DFT results

According to SOGGA, orthorhombic Mn₃Au₅ (space group Cmmm, #65) (at 6 GPa) has a net magnetic moment μ of 1.54 μB per atom.
At the DFT-r2SCAN level, WFe2Ni (space group P4/mmm) (-0.8% biaxial strain in the (001) plane) shows a net magnetic moment μ of 0.51 μB per atom.
According to DFT-PBEsol, Fe5Si7 (space group I4mm) (-3% biaxial strain in the (001) plane) has a net magnetic moment μ of 0.18 μB per atom.
According to AM05, cubic HfMnIr₂ (space group Fm-3m, #225) has a net magnetic moment μ of 1.21 μB per atom.
At the DFT-r2SCAN level, monoclinic Mg₅CoS₆ (space group C2/m, #12) shows a net magnetic moment μ of 0.25 μB per atom.
According to DFT-HSE06, Ba3Gd2Se6 (space group I4/mmm) has a net magnetic moment μ of 1.27 μB per atom.
According to rMS-RPBEl, tetragonal Fe₃CoPdNi (space group P4mm, #99) has a net magnetic moment μ of 1.94 μB per atom.
According to DFT-HSE06, tetragonal PbCrS₂ (space group P4/nmm, #129) has a net magnetic moment μ of 1.00 μB per atom.